Au₃Ce₃Sb₄ (I4̄3d, No. 220)
functional: r2SCAN+rVV10
E_hull: 0.0 meV atom⁻¹
E_coh per atom: 4.55 eV per atom
ρ: 9.71 g/cm^3
E_form (SOC): -0.991 eV per atom

Co₂MnNb (P4/mmm, No. 123)
functional: r2SCAN
cell volume per atom: 13 Å3/atom

Ac₂At₂Sn (R3̄m, No. 166)
functional: r2SCAN+rVV10
occupation n_5p per Sn atom: 3.2
mean energy of the filled tin 5p states measured from the valence band edge: -0.67 eV
occupation n_6p per At atom: 5.2
mean energy of the filled astatine 6p states measured from the valence band edge: -3.10 eV

Co₃SnZr₂ (P6₃/mmc, No. 194)
functional: r2SCAN
reflectivity at 450 nm: 57 %
reflectivity at 550 nm: 57 %
reflectivity at 633 nm: 53 %
reflectivity at 650 nm: 54 %

Au₁₂Cu₃Zn (P4/mmm, No. 123)
functional: r2SCAN
DOS at the Fermi level: 0.28 per eV per atom

NbRh₂ (Pnma, No. 62)
functional: r2SCAN
real permittivity ε′ at 633 nm: 8.1
imaginary part of the dielectric constant at a wavelength of 633 nm: 33

CuSc₂Zn₁₆ (R3m, No. 160)
functional: r2SCAN
real permittivity ε′ at 633 nm: 0.99
imaginary part of the dielectric constant at a wavelength of 633 nm: 22

P₂PtSe₃Y₆ (C2/m, No. 12)
functional: r2SCAN
Y–P nearest-neighbor distance: 2.78 angstrom
Y–Pt nearest-neighbor distance: 2.79 angstrom
Y–Se nearest-neighbor distance: 2.89 angstrom

At₅CoY₄ (C2/m, No. 12)
functional: r2SCAN+rVV10
DOS at the Fermi level: 0.23 per eV per atom

Ge₃La₂PtRh₄ (P4̄m2, No. 115)
functional: r2SCAN
ω_p: 3.19 eV
square root of the mean-square Fermi velocity: 3.61 ×10⁵ m/s
ρ·λ: 18.4 ×10⁻¹⁶ Ω m²
smallest principal plasma frequency: 1.68 eV
largest intraband plasma frequency: 3.73 eV
electrical resistivity times electron mean free path (ρ·λ) for transport along the best axis: 13.9 ×10⁻¹⁶ Ω m²

ScIrGa2 (P21/m)
functional: r2SCAN
electric field gradient V_zz at Sc: -4.32 ×10²¹ V/m²
Sc-site field-gradient asymmetry parameter: 0.75
magnitude of C_Q(Sc): 23.0 MHz
highest Sc NQR frequency: 4.62 MHz
electric field gradient V_zz at Ga: 4.93 ×10²¹ V/m²
Ga-site field-gradient asymmetry parameter: 0.09

AsCCuNa₃O₇ (P2₁/m, No. 11)
functional: r2SCAN+U
average net Bader charge per Na atom: 0.89 e
average net Bader charge per Cu atom: 1.27 e
average net Bader charge per C atom: 2.34 e
average net Bader charge per As atom: 2.79 e
average net Bader charge per O atom: -1.30 e

NbNi₈ (I4/mmm, No. 139)
functional: r2SCAN
maximum ρλ over the transport axes: 9.60 ×10⁻¹⁶ Ω m²
charge-current spin polarization P_j: 9 %

Au₂Ba₅ (C2/c, No. 15)
functional: r2SCAN
cell volume per atom: 46 Å3/atom

molybdenum triboride (R3̄m, No. 166)
functional: r2SCAN
average net Bader charge per Mo atom: 1.20 e
average net Bader charge per B atom: -0.40 e

MgPt₈Rh₂ (C2/m, No. 12)
functional: r2SCAN
shortest Pt–Pt distance: 2.71 angstrom
Rh–Pt nearest-neighbor distance: 2.72 angstrom
Mg–Pt nearest-neighbor distance: 2.74 angstrom